Computed values

DFT-PBE run on CHf2N2Zr in #5, biaxially strained by -1.2% in the (001) plane finished: lattice parameter a = 5.553 Å, lattice parameter b = 9.640 Å, unit-cell parameter c = 5.656 Å, density = 11.32 g/cm^3, average nearest-neighbor distance ⟨d_NN⟩ = 2.264 Å, min. Hf–1NN distance = 2.254 Å
DFT-PBEsol run on FeLi2P2S6 in #149 finished: enthalpy of formation = -0.61 eV/atom
MACE-MPA-0 (machine-learned potential) run on GeZr4O10 in I4/mmm finished: mean atomic volume = 11.1 Å^3/atom
DFT-PBEsol run on Zn10SSe8Te in Cm, -1% biaxial strain in the (001) plane finished: lattice parameter a = 28.17 Å, lattice parameter b = 3.965 Å, unit-cell parameter c = 8.068 Å, density = 5.378 g/cm^3, average nearest-neighbor distance ⟨d_NN⟩ = 2.416 Å, min. Te–1NN distance = 2.553 Å
PET-OMAD-S (machine-learned potential) run on HfO3Pb in #99 (remark: without LO-TO splitting) finished: highest phonon wavenumber at q = 0 (without LO–TO splitting) = 543 cm⁻¹
MACE-MPA-0 (machine-learned potential) run on AlAsBiP in #156 finished: mean atomic volume = 26.9 Å^3/atom
DFT-r2SCAN run on N4NbO4Ta3 in #8 finished: min. Nb–1NN distance = 1.901 Å, longest Nb–neighbour distance in the first coordination sphere = 2.245 Å
DFT-r2SCAN run on Pb4SSe3 in #187 finished: enthalpy of formation = -0.56 eV/atom
DFT-r2SCAN run on Co8MoNbTa2 in #156, uniaxial [0001] strain of +1.6% finished: N(E) within ~0.4 eV of E_F = 1.081 states/eV per atom, spin polarisation near the Fermi level = -30.05 %, largest local magnetic moment (spin contribution) = 1.885 μ_B
rev-vdW-DF2 run on Ge4S2SeTe in #6, biaxially strained by -1% in the (001) plane finished: lattice parameter a = 4.424 Å, lattice parameter b = 3.827 Å, unit-cell parameter c = 10.94 Å, density = 5.033 g/cm^3, average nearest-neighbor distance ⟨d_NN⟩ = 2.531 Å, min. Ge–1NN distance = 2.437 Å
DFT-r2SCAN run on Br3CsV in #194, biaxially strained by +4.5% in the (10-10) plane (remark: not the ground state) finished: lowest q = 0 optical phonon frequency ν_opt (minus sign if imaginary) = 14.61 cm⁻¹
DFT-PBEsol run on Cr3Ga in #223 finished: N(E) within ~0.2 eV of E_F = 0.689 states/eV per atom
HSEsol run on Al2LaO6Y in #121, P = 1.5 GPa finished: calculated minimum vertical band gap = 5.089 eV
PBE+U run on Br6Eu4O in #186 finished: enthalpy of formation = -2.61 eV/atom
DFT (LDA) run on Cd4S3Te in P3m1, -3.6% biaxial strain in the (0001) plane finished: mean atomic volume = 24.8 Å^3/atom
r2SCAN+D4 run on GaSbSe2Te in #6, uniaxial [100] strain of +4.5% finished: N(E) within ~0.2 eV of E_F = 0.262 states/eV per atom
DFT-r2SCAN run on S3SeW2, two-dimensional crystal (remark: doubtful) finished: VBM depth below vacuum = 5.51 eV
PET-OMAD-S+D3(BJ) (machine-learned potential) run on As4I3P3, two-dimensional crystal, under an in-plane biaxial strain of +1% finished: ΔE vs. the undeformed cell = 0.729 meV atom⁻¹, avg. in-plane σ_2D (tension > 0) = 0.374 N/m
DFT (LDA) run on O3SbTi in #99 (remark: not the ground state) finished: N(E) within ~0.4 eV of E_F = 0.474 states/eV per atom, largest local magnetic moment (spin contribution) = 0.358 μ_B
DFT-PBE run on C4Nb3Ru2Ta3 in #164, uniaxial [1-100] strain of +1% finished: average transverse strain = -0.254 %
PET-OMAD-S (machine-learned potential) run on C8Si7Ta in #156 (remark: without LO-TO splitting) finished: highest phonon wavenumber at q = 0 (without LO–TO splitting) = 887 cm⁻¹
DFT-r2SCAN run on Sr2PbSnO6 in Fm-3m finished: enthalpy of formation = -2.15 eV/atom
DFT-PBEsol run on AlMn2P3 in #187, P = 9 GPa finished: N(E) within ~0.2 eV of E_F = 0.727 states/eV per atom
DFT-PBE run on As2In4PSb in #38 finished: longest In–neighbour distance in the first coordination sphere = 2.813 Å
LAK run on HgLiTe in #62 (remark: doubtful: it includes the strain energy of another functional's geometry) finished: enthalpy of formation = -0.29 eV/atom
DFT-PBE run on AlInP2 in #115, biaxially strained by +0.8% in the (001) plane finished: (001) out-of-plane strain = -0.839 %
DFT-r2SCAN run on CuSbSr in #194, uniaxial [0001] strain of -1% finished: ΔE vs. the undeformed cell = 0.556 meV atom⁻¹, σ (uniaxial, tension positive) = -0.660 GPa
revPBE run on C4Nb3Ta in #187 (remark: doubtful) finished: N(E) within ~0.2 eV of E_F = 0.429 states/eV per atom
MACE-MPA-0 (machine-learned potential) run on Ba3NbO7Rh in #107 finished: mean atomic volume = 15.6 Å^3/atom
PET-OMat-S+D3(BJ) (machine-learned potential) run on NiClI in R3m finished: lowest q = 0 optical phonon frequency ν_opt (minus sign if imaginary) = 111.1 cm⁻¹
DFT-PBE run on HfHgGa in P-6m2, on the lattice of HfAuGa finished: N(E) within ~0.4 eV of E_F = 0.370 states/eV per atom
optB88-vdW run on cubic CNb (remark: without LO-TO splitting) finished: highest phonon wavenumber at q = 0 (without LO–TO splitting) = 508 cm⁻¹; vs measured: zone-centre TO phonon = 17 THz, or 567 cm⁻¹ (zone-centre optical mode, TO and LO not distinguished)